DFT results

RPBE gives PdAg₂Cs₂Te₃(001) in #11 (remark: on (001), next to Cs and Te) a final-state energy EFS for O₂ dissociation (adjacent fragments, RPBE) of -2.04 eV.

RPBE predicts that the (111) surface of CoPt2Zn in P4/mmm (remark: on (111), next to Co, Pt and Zn) has a final-state energy EFS for O₂ dissociation (adjacent fragments, RPBE) of -2.90 eV.

RPBE predicts that CuPt₂Co(0001) in #166 (remark: on the Cu side of (0001), next to Cu) has a final-state energy EFS for O₂ dissociation (adjacent fragments, RPBE) of -2.31 eV.